interstitial oxygen in an a-HfO$_2$ stack contacted on both sides by TiN(001) electrodes, 1.9 Å from the outermost atomic plane of the electrode at interface 2, 8.6×10¹³ cm⁻²; r2SCAN meta-GGA (remark: one site in one model; the defect moves or rebonds away from this site; includes a wider rearrangement of the stack; only its sign was checked against measurements); shift of the electron barrier (positive if the effective work function rises) 0.49 eV